First-principles data

r2SCAN gives double perovskite Sr2CaTeO6 (at 600 K) a lattice thermal conductivity of 1.5 W/(m K), an isotopically pure lattice thermal conductivity of 1.5 W/(m K), a lattice thermal conductivity in 100 nm grains of 1.3 W/(m K), a lattice thermal diffusivity of 0.54 mm²/s, an isochoric heat capacity of 2.78 MJ/(m³ K) and a heat capacity weighted anharmonic linewidth percent of frequency of 5.8. r2SCAN gives VCoGe (F-43m) (at 600 K) a lattice thermal conductivity of 16 W/(m K), an isotopically pure lattice thermal conductivity of 16 W/(m K), a lattice thermal conductivity in 100 nm grains of 11 W/(m K), a lattice thermal diffusivity of 5.3 mm²/s, an isochoric heat capacity of 2.95 MJ/(m³ K) and a heat capacity weighted anharmonic linewidth percent of frequency of 0.72. r²SCAN+rVV10 gives SrP (P-62m) (at 600 K) a lattice thermal conductivity (a) of 2.8 W/(m K), a lattice thermal conductivity (b) of 2.8 W/(m K) and a lattice thermal conductivity (c) of 2.9 W/(m K). r2SCAN gives ZrF4 (P2_1/c) (at 600 K) a lattice thermal conductivity (a) of 2.6 W/(m K), a lattice thermal conductivity (b) of 2.5 W/(m K) and a lattice thermal conductivity (c) of 2.2 W/(m K). r²SCAN+U gives Ga4V2O9 (P-3c1) (at 600 K) a lattice thermal conductivity (a) of 2.9 W/(m K), a lattice thermal conductivity (b) of 2.9 W/(m K) and a lattice thermal conductivity (c) of 4.2 W/(m K). r²SCAN+rVV10 gives hexagonal GaTe (at 600 K) a lattice thermal conductivity (a) of 7.8 W/(m K), a lattice thermal conductivity (b) of 7.8 W/(m K) and a lattice thermal conductivity (c) of 0.83 W/(m K). r2SCAN predicts that Sr3VN3 (Cmcm) (at 600 K) has a lattice thermal conductivity of 2.1 W/(m K), an isotopically pure lattice thermal conductivity of 2.1 W/(m K), a lattice thermal conductivity in 100 nm grains of 1.5 W/(m K), a lattice thermal diffusivity of 1.0 mm²/s, an isochoric heat capacity of 2.11 MJ/(m³ K) and a heat capacity weighted anharmonic linewidth percent of frequency of 6.3. r²SCAN+rVV10 gives AgGaSnS4 (I-4) (at 600 K) a lattice thermal conductivity of 1.2 W/(m K), an isotopically pure lattice thermal conductivity of 1.2 W/(m K), a lattice thermal conductivity in 100 nm grains of 0.87 W/(m K), a lattice thermal diffusivity of 0.68 mm²/s, an isochoric heat capacity of 1.71 MJ/(m³ K) and a heat capacity weighted anharmonic linewidth percent of frequency of 4.0. r²SCAN+rVV10 predicts that ε-InSe (at 300 K) has a lattice thermal conductivity of 8.1 W/(m K), an isotopically pure lattice thermal conductivity of 8.3 W/(m K), a lattice thermal conductivity in 100 nm grains of 4.3 W/(m K), a lattice thermal diffusivity of 6.0 mm²/s, an isochoric heat capacity of 1.35 MJ/(m³ K) and a heat capacity weighted anharmonic linewidth percent of frequency of 0.89. In the lab, InSe (γ, R3m) shows a thermal conductivity of 1.74 W/(m K) (along c). r2SCAN predicts that B-type Sc2O3 (C2/m) (at 600 K) has a lattice thermal conductivity of 3.5 W/(m K), an isotopically pure lattice thermal conductivity of 3.5 W/(m K), a lattice thermal conductivity in 100 nm grains of 3.1 W/(m K), a lattice thermal diffusivity of 1.0 mm²/s, an isochoric heat capacity of 3.47 MJ/(m³ K) and a heat capacity weighted anharmonic linewidth percent of frequency of 6.3. r²SCAN+U+rVV10 gives CrBr3 (R-3) (at 300 K) a lattice thermal conductivity of 4.0 W/(m K), an isotopically pure lattice thermal conductivity of 4.1 W/(m K), a lattice thermal conductivity in 100 nm grains of 2.9 W/(m K), a lattice thermal diffusivity of 2.8 mm²/s, an isochoric heat capacity of 1.47 MJ/(m³ K) and a heat capacity weighted anharmonic linewidth percent of frequency of 0.90. r2SCAN gives Ca2Nb2O7 (P21) (at 300 K) a lattice thermal conductivity (a) of 3.1 W/(m K), a lattice thermal conductivity (b) of 2.4 W/(m K) and a lattice thermal conductivity (c) of 1.7 W/(m K). r2SCAN predicts that CaAsP (C2) (at 600 K) has a lattice thermal conductivity of 1.8 W/(m K), an isotopically pure lattice thermal conductivity of 1.8 W/(m K), a lattice thermal conductivity in 100 nm grains of 1.5 W/(m K), a lattice thermal diffusivity of 1.0 mm²/s, an isochoric heat capacity of 1.77 MJ/(m³ K) and a heat capacity weighted anharmonic linewidth percent of frequency of 4.1. r²SCAN+rVV10 gives Ba2LuInSe5 (Cmc2_1) (at 300 K) a lattice thermal conductivity (a) of 3.0 W/(m K), a lattice thermal conductivity (b) of 0.93 W/(m K) and a lattice thermal conductivity (c) of 1.3 W/(m K). r2SCAN gives MgAs2O6 (P6_3/mcm) (at 300 K) a lattice thermal conductivity of 15 W/(m K), an isotopically pure lattice thermal conductivity of 15 W/(m K), a lattice thermal conductivity in 100 nm grains of 11 W/(m K), a lattice thermal diffusivity of 5.6 mm²/s, an isochoric heat capacity of 2.73 MJ/(m³ K) and a heat capacity weighted anharmonic linewidth percent of frequency of 1.9. r²SCAN+U gives Co7O2(AsO6)(AsO4) (Imma) (at 300 K) a lattice thermal conductivity of 8.4 W/(m K), an isotopically pure lattice thermal conductivity of 8.5 W/(m K), a lattice thermal conductivity in 100 nm grains of 4.9 W/(m K), a lattice thermal diffusivity of 2.9 mm²/s, an isochoric heat capacity of 2.96 MJ/(m³ K) and a heat capacity weighted anharmonic linewidth percent of frequency of 1.9. r2SCAN gives In2MoO6 (P4_2/mnm) (at 300 K) a lattice thermal conductivity (a) of 8.1 W/(m K), a lattice thermal conductivity (b) of 8.1 W/(m K) and a lattice thermal conductivity (c) of 7.6 W/(m K). r2SCAN predicts that Cu2AlSe2S (Cc) (at 300 K) (remark: metallic, and in good metals electrons carry most of the heat; the lattice part leaves out scattering by electrons, so may be too high) has a lattice thermal conductivity (a) of 8.2 W/(m K), a lattice thermal conductivity (b) of 7.7 W/(m K) and a lattice thermal conductivity (c) of 8.4 W/(m K). r2SCAN gives AgCuPtO4 (C2/m) (at 300 K) a lattice thermal conductivity of 5.8 W/(m K), an isotopically pure lattice thermal conductivity of 5.9 W/(m K), a lattice thermal conductivity in 100 nm grains of 4.2 W/(m K), a lattice thermal diffusivity of 2.2 mm²/s, an isochoric heat capacity of 2.69 MJ/(m³ K) and a heat capacity weighted anharmonic linewidth percent of frequency of 1.7. r2SCAN predicts that YF3 (P-3c1) (at 300 K) has a lattice thermal conductivity (a) of 2.0 W/(m K), a lattice thermal conductivity (b) of 2.0 W/(m K) and a lattice thermal conductivity (c) of 2.1 W/(m K). r²SCAN+U predicts that MgFeSn2O6 (P1) (at 600 K) has a lattice thermal conductivity (a) of 4.6 W/(m K), a lattice thermal conductivity (b) of 4.5 W/(m K) and a lattice thermal conductivity (c) of 4.0 W/(m K). r2SCAN gives HoPtSb (F-43m) (at 600 K) a lattice thermal conductivity of 2.9 W/(m K), an isotopically pure lattice thermal conductivity of 2.9 W/(m K), a lattice thermal conductivity in 100 nm grains of 2.2 W/(m K), a lattice thermal diffusivity of 1.7 mm²/s, an isochoric heat capacity of 1.76 MJ/(m³ K) and a heat capacity weighted anharmonic linewidth percent of frequency of 1.9. r²SCAN+U gives Ca2W3O8 (Cm) (at 300 K) a lattice thermal conductivity of 11 W/(m K), an isotopically pure lattice thermal conductivity of 11 W/(m K), a lattice thermal conductivity in 100 nm grains of 5.9 W/(m K), a lattice thermal diffusivity of 4.3 mm²/s, an isochoric heat capacity of 2.48 MJ/(m³ K) and a heat capacity weighted anharmonic linewidth percent of frequency of 1.1. r2SCAN gives Co2Ge (Pnma) (at 300 K) (remark: metallic, and in good metals electrons carry most of the heat; the lattice part leaves out scattering by electrons, so may be too high) a lattice thermal conductivity of 4.3 W/(m K), an isotopically pure lattice thermal conductivity of 4.3 W/(m K), a lattice thermal conductivity in 100 nm grains of 3.5 W/(m K), a lattice thermal diffusivity of 1.3 mm²/s, an isochoric heat capacity of 3.37 MJ/(m³ K) and a heat capacity weighted anharmonic linewidth percent of frequency of 2.0.